Simulation summary

1. tetragonal HfCrPtO6 in P42nm, no. 102: DFT (r2SCAN) Bader partial charge averaged over Pt sites 1.73 e, Bader partial charge averaged over Cr sites 2.07 e, Bader partial charge averaged over Hf sites 2.74 e, Bader partial charge averaged over O sites -1.09 e
2. orthorhombic Au5Cu2Pt in Pbam, no. 55: DFT (r2SCAN) Bader partial charge averaged over Pt sites -0.26 e, Bader partial charge averaged over Cu sites 0.44 e, Bader partial charge averaged over Au sites -0.12 e
3. hexagonal InAgSc in P63/mmc, no. 194: DFT (r2SCAN) ε1 at 633 nm -5.7, absorptive part ε2 of the complex permittivity for 633 nm light 13
4. tetragonal Ga3Cu4PdLa2 in P-4m2, no. 115: DFT (r2SCAN) unsigned quadrupole coupling constant (QCC) of Pd 114 MHz, frequency of the uppermost Pd NQR line 34.3 MHz
5. tetragonal Sn2AuNiLa in P4/nmm, no. 129: DFT (r2SCAN) La 5d projected DOS at the Fermi level (states/eV per La atom) 0.51, La 4f projected DOS at the Fermi level (states/eV per La atom) 0.092, Ni 3d projected DOS at the Fermi level (states/eV per Ni atom) 0.36, Au 5d projected DOS at the Fermi level (states/eV per Au atom) 0.079, Sn 5s projected DOS at the Fermi level (states/eV per Sn atom) 0.036, Sn 5p projected DOS at the Fermi level (states/eV per Sn atom) 0.28
6. UTiBr6 in C2/m: r2SCAN+U+rVV10 heat of formation -1.53 eV per atom
7. MgNiIr2 in Cm: DFT (r2SCAN) ħω_p (intraband, unscreened) 4.46 eV, minimum Drude plasma frequency over polarization directions 3.32 eV, −ε′/ε″ (633 nm) 0.24, solar absorptance at zero transmittance 34 %, luminous transmittance of a 10 nm thick film 18 %, spectral extent of optical hyperbolicity 0.00 eV
8. BaCaAuSi3 in Fmmm: DFT (r2SCAN) 5p orbital population per Ba atom (occupied states) 6.0, band center ε_5p − EF of occupied Ba states -13.31 eV, 5d orbital population per Au atom (occupied states) 9.6, band center ε_5d − EF of occupied Au states -5.33 eV, 3p orbital population per Si atom (occupied states) 3.4, band center ε_3p − EF of occupied Si states -2.96 eV
9. tetragonal AlZn2SrGe in I4mm, no. 107: DFT (r2SCAN) ε1 at 633 nm 4.1, absorptive part ε2 of the complex permittivity for 633 nm light 19
10. monoclinic CuAcRbO3 in C2/m, no. 12: DFT (r2SCAN) electron effective mass along [010] 0.57 mₑ, a-axis electron effective mass 16 mₑ
11. tetragonal Ga4Au3MgBa2 in P-4m2, no. 115: DFT (r2SCAN) cell volume per atom 23.3 Å^3/atom
12. cubic RuCdRa2O6 in Fm-3m, no. 225: hybrid DFT (HSE06) calculated band gap Eg 1.03 eV
13. CaYO2Cl in C2/m: DFT (r2SCAN) calculated band gap Eg 4.68 eV
14. triclinic FeTi4P6O24 in P-1, no. 2: r2SCAN+U band gap pressure coefficient -40.9 meV/GPa, calculated V(dE_g/dV) 4.49 eV, calculated direct-gap volume deformation potential aV 4.71 eV, d(log moment)/d(log volume) -0.07, bulk modulus B 110 GPa
15. orthorhombic BeHoCsS3 in Cmcm, no. 63: r2SCAN+rVV10 shifted to the HSE06 gap refractive index n (λ → ∞) 2.12, high-frequency dielectric constant ε∞ 4.51, refractive index n (λ = 589 nm) 2.20, Δn(λ → ∞) 0.087, Δn at 589 nm 0.107, V-number 20
16. Sr3Rh6Bi5 in Pmmn: DFT (r2SCAN) 4d orbital population per Rh atom (occupied states) 8.6, band center ε_4d − EF of occupied Rh states -2.22 eV, 6s orbital population per Bi atom (occupied states) 1.7, band center ε_6s − EF of occupied Bi states -11.48 eV, 6p orbital population per Bi atom (occupied states) 3.5, band center ε_6p − EF of occupied Bi states -3.34 eV
17. monoclinic PuNpK2Se4 in P2/m, no. 10: r2SCAN+rVV10 Bader partial charge averaged over K sites 0.80 e, Bader partial charge averaged over Np sites 1.81 e, Bader partial charge averaged over Pu sites 1.73 e, Bader partial charge averaged over Se sites -1.28 e
18. orthorhombic NiNaF3 in Pnma, no. 62: r2SCAN+U EFG tensor eigenvalue Vzz for Na -0.63 ×10²¹ V/m², ηQ(Na) 0.47, unsigned quadrupole coupling constant (QCC) of Na 1.59 MHz, frequency of the uppermost Na NQR line 0.826 MHz, EFG tensor eigenvalue Vzz for Ni -0.097 ×10²¹ V/m², ηQ(Ni) 0.73
19. BaGaSn in P-6m2: DFT (r2SCAN) calculated Eg^SOC 0.00 eV
20. trigonal CmSiBO5 in P31, no. 144: DFT (r2SCAN) onset of opposite-spin states below the top of the valence band 0.04 eV, energy separation between the spin-up and spin-down conduction band minima 0.02 eV
21. In5GaCl8 in F-43m: r2SCAN+rVV10 effective mass of electrons 1.60 mₑ
22. AuGa5 in C2/m: DFT (r2SCAN) nearest-neighbour Ga–Ga distance 2.58 angstrom, Au–Ga nearest-neighbor distance 2.64 angstrom
23. orthorhombic Au2TlRbS2 in Amm2, no. 38: r2SCAN+rVV10 hole effective mass along b 0.59 mₑ, hole effective mass along the a axis 1.6 mₑ, hole effective mass along [001] 6.5 mₑ
24. monoclinic TcK2I2Cl4 in C2/m, no. 12: r2SCAN+rVV10 shifted to the HSE06 gap n (E ∥ b, λ = 589 nm) 2.12, refractive index (589 nm, 17° from c) 2.12, refractive index n at 52° from [100] (λ = 589 nm) 2.55